DFT results

When InHf4MgN2 [P-6m2, No. 187] is calculated with HSE, the near-Fermi-level density of states (DOS, window half-width ≈ 0.2 eV) is 0.332 states/eV per atom.

We ran r²SCAN on V2ZrN [P4/nmm, No. 129] (remark: without LO-TO splitting) and found that its highest Γ-point phonon frequency is 518 1/cm.

We ran r²SCAN on Nb2Ta3TiC6 [P3m1, No. 156] and found that its electrical resistivity at 300 K is 24.3 μΩ·cm.

We ran GGA-PBEsol on VGeP [P4/nmm, No. 129] and found that its compression modulus is 161 GPa.

When K2SiN2 [I4/mmm, No. 139] is calculated with r²SCAN+D4, the computed bandgap is 1.10 eV.

When PbInO3 [P-31m, No. 162] is calculated with r²SCAN, the lowest Γ-point phonon frequency excluding acoustic modes (imaginary reported as negative) is 35.00 1/cm.

We ran BEEF-vdW on W5Nb4 [C2/m] and found that its near-Fermi-level density of states (DOS, window half-width ≈ 0.2 eV) is 0.559 states/eV per atom.

We ran PET-OMat-S (machine-learned potential) on GaMo6Sb [Pm-3, No. 200] and found that its formation energy per atom is -0.03 eV/atom.

We ran HSE on GaNbF6 [R-3, No. 148] and found that its computed bandgap is 4.36 eV.

When AlAgCu2S4 [I-42m, No. 121] is calculated with GGA-PBEsol (remark: without LO-TO splitting), the highest Γ-point phonon frequency is 440 1/cm.

When MgHg2SSe2 [P3m1, No. 156] is calculated with HISS, the computed bandgap is 0.84 eV.

When GaInFeMn [Pmmm, No. 47] is calculated with r²SCAN+SOC, the magnetization M is 1.50 μB per atom.

We ran r²SCAN on VFeF6 [R-3] (remark: doubtful: the run may have ended in a false, metastable or unconverged electronic or spin state) and found that its near-Fermi-level density of states (DOS, window half-width ≈ 0.2 eV) is 0.514 states/eV per atom, its spin polarisation in the vicinity of the Fermi level is -100 % and its maximum local spin moment is 4.040 μB.

When Au2TlRbI4 [I222, No. 23] is calculated with GW (G₀W₀@r²SCAN), the computed bandgap is 4.41 eV.

When SbTeSe [C2/m] is calculated with r²SCAN (remark: doubtful: the gap is so narrow that the bands may be inverted), the harmonic mean of the directional hole effective masses is 0.358 mₑ.

When TiIn3 [I4/mmm] is calculated with WC, the formation energy per atom is -0.12 eV/atom.

When Na2SnGeI6 [R3] is calculated with GGA-PBEsol, the formation energy per atom is -0.91 eV/atom.

When Al8LaCa3 [P3m1, No. 156] is calculated with r²SCAN+SOC, the average volume per atom is 21.6 Å³ per atom.

We ran r²SCAN+rVV10 on Sc3Bi2 [R-3m] and found that its near-Fermi-level density of states (DOS, window half-width ≈ 0.2 eV) is 1.017 states/eV per atom.

We ran DFT-LDA on GaAgZnCa [F-43m, No. 216] (keeping the CaMgAgGa lattice) and found that its near-Fermi-level density of states (DOS, window half-width ≈ 0.2 eV) is 0.432 states/eV per atom and its average Fermi velocity is 7.695 10⁵ m/s.

We ran r²SCAN+D3(BJ) on chalcopyrite GaCuTe2 and found that its largest normal-mode wavenumber at the simulation cell's Brillouin-zone center is 210.9 1/cm.

We ran MACE-MPA-0 (machine-learned potential) on Y2CuZn [P4/mmm] and found that its isotropic shear modulus μ (Hill approximation) is 33.28 GPa, its VRH Young's modulus is 85.17 GPa, its single-crystal elastic constant C11 is 98.90 GPa, its single-crystal elastic constant C12 is 49.35 GPa, its single-crystal elastic constant C13 is 48.38 GPa and its single-crystal elastic constant C33 is 90.54 GPa.

When In2Pd [I4/mcm, No. 140] is calculated with GGA-PBEsol, the lowest Γ-point phonon frequency excluding acoustic modes (imaginary reported as negative) is 77.73 1/cm, the ab-plane electron-phonon resistivity at 300 K is 10.82 μΩ·cm, the phonon-limited resistivity along the c axis at 300 K is 16.78 μΩ·cm, the λep is 0.493 and the average distance an electron travels between collisions at 300 K is 10.61 nm.

We ran PBEsol on HSE06 bands with spin–orbit coupling on InNH2 [P3m1, No. 156] and found that its isotropic average of the electron mobility at T = 300 K is 226.3 cm²/(V s), its μe in the basal plane at 300 K is 276.8 cm²/(V s), its μe,∥c (300 K) is 125.3 cm²/(V s), its hole mobility at 300 K averaged over x, y and z is 13.02 cm²/(V s) and its μh in the basal plane at 300 K is 19.42 cm²/(V s).

We ran GGA-PBEsol on TiIrCu [Cmcm] and found that its average volume per atom is 14.2 Å³ per atom.

We ran rSCAN on Cu2RbSc3O6 [C2/m, No. 12] (remark: doubtful: it includes the strain energy of another functional's geometry) and found that its mixing enthalpy with respect to R-3m ScCuO2 and R-3m ScRbO2 is 140.4 meV per atom.

We ran r²SCAN on Mg3Ga [I4/mmm] and found that its formation energy per atom is -0.06 eV/atom.

When Zn6TiO8 [Fm-3m] is calculated with optPBE-vdW (remark: without LO-TO splitting), the highest Γ-point phonon frequency is 593 1/cm.

When WNbGeC3 [P3m1, No. 156] is calculated with HSE, the compression modulus is 221 GPa.

When Pt3Ti2 [C2/m, No. 12] is calculated with EAM (force field), the average volume per atom is 15.8 Å³ per atom.

We ran r²SCAN on Ga3PAsN [Imm2, No. 44] (remark: without LO-TO splitting) and found that its highest Γ-point phonon frequency is 471 1/cm.

We ran r²SCAN on ScGd3O [Pm-3m, No. 221] (remark: not the ground state) and found that its magnetization M is 4.92 μB per atom.